First-principles data

Q: What does hybrid DFT (HSE06) give for RbPO3 (Pnma)?
A: The magnetic moment is 0.0 μB/atom.